DFT results

At the r²SCAN level, Gd3In5O12 [Ia-3d] shows a theoretical E_g of 2.40 eV.
According to r2SCAN+rVV10, C18H14N4OS [P21] has an a-axis hole effective mass of 10 m₀.
According to r²SCAN, Pt4Ag [Immm] has a nearest-neighbour Pt–Pt distance of 2.76 Å and a nearest-neighbour Ag–Ag distance of 2.78 Å.
According to HSE06, Li3Ce2US6 [C2/m] has a theoretical direct gap E_g^dir of 0.96 eV.
According to GW (G0W0@r2SCAN), MgAg2SiTe4 [I-42m] has a theoretical direct gap E_g^dir of 1.64 eV, a quasi-particle pole strength at the valence band top of 0.77, a quasiparticle weight at the conduction band minimum of 0.78, a theoretical E_gap with SO coupling of 1.45 eV and a theoretical direct band gap with SOC of 1.45 eV.
At the r²SCAN level, CaGdAlO4 [I4mm] shows an effective mass of electrons of 0.90 m₀.
At the r²SCAN level, Nb6PtGa [Pm-3] shows a net spin moment μ_S from a spin-orbit calculation of 0.44 μB per formula unit.
According to r2SCAN shifted to the HSE06 gap, rubidium indium tin fluoride (RbInSnF6) [P312] has a refractive index n (λ → ∞) of 1.55, an ε_inf of 2.39, an optical constant n at 589 nm of 1.57, a long-wavelength birefringence of 0.042, an optical anisotropy Δn (589 nm) of 0.044 and a V-number of 26.
According to r²SCAN, TaSrO2N [Ama2] has an electron mass parallel to the c-axis of 0.38 m₀, an effective electron mass in the b direction of 0.40 m₀ and an electron effective mass along [100] of 1.3 m₀.
According to r2SCAN+rVV10, La4SbTe3 [I4/mmm] has a La 5d orbital occupancy per atom of 2.2, a La 4f orbital occupancy per atom of 0.2, a centre of gravity of the occupied La 4f states with respect to the Fermi energy of -1.99 eV, a Sb 5s orbital occupancy per atom of 1.5, a centre of gravity of the occupied Sb 5s states with respect to the Fermi energy of -9.39 eV and a Sb 5p orbital occupancy per atom of 3.7.
At the r²SCAN level, intermetallic VCr4Al [P4/mmm] shows a mean atoms-in-molecules (AIM) basin volume for V of 11.8 Å^3, a mean atoms-in-molecules (AIM) basin volume for Cr of 13.8 Å^3 and a mean atoms-in-molecules (AIM) basin volume for Al of 12.6 Å^3.
At the r2SCAN+rVV10 level, C24H20N2O6 [P-1] shows an effective mass of electrons of 18.00 m₀.
According to r²SCAN, lanthanum bismuth oxide (LaBiO3) [C2/c] has a stiffness coefficient c46 of 9.7 GPa.
At the r²SCAN level, holmium iridium silicide (Ho5Ir4Si10) [P4/mbm] shows a formation energy from the elements of -0.96 eV/atom.
At the r²SCAN level, intermetallic Sc4PdIn3 [P4/mmm] shows an electric field gradient (EFG) V_zz at palladium nuclei of 3.69 ×10²¹ V/m², a η_Q(Pd) of 0.00, a Pd quadrupolar coupling magnitude of 58.9 MHz and a highest Pd NQR frequency of 17.7 MHz.
According to r²SCAN, intermetallic MgCu5Ga2 [P4/mmm] has an elastic shear modulus of 42.6 GPa, a modulus of elasticity in tension of 114 GPa, a negative ratio of transverse to axial strain of 0.34, a D_calc of 7.70 g/cm³, a bulk modulus −V(∂P/∂V) of 119 GPa and a universal anisotropic index of 6.4.